Calculated properties

Within r2SCAN+U, langasite-type Ba3Fe3NbSi2O14 (temperature: 600 K) is found to have a lattice thermal conductivity (a) of 1.2 W/(m K), a lattice thermal conductivity (b) of 1.2 W/(m K) and a lattice thermal conductivity (c) of 1.7 W/(m K).

Within r2SCAN+rVV10, Na2Se2 (P6_3/mmc, #194) is found to have a nearest neighbours (Se–Se) of 2.44 Å and a nearest neighbours (Na–Se) of 2.94 Å.

Within r2SCAN+rVV10, A7 P (temperature: 300 K) is found to have a frequency below which heat is carried (50%) of 145 cm-1 and a frequency below which heat is carried (90%) of 244 cm-1.

Within DFT-r2SCAN, AgScP2O7 (P21/c) is found to have an isochoric specific heat at 298 K of 0.559 J/(g K).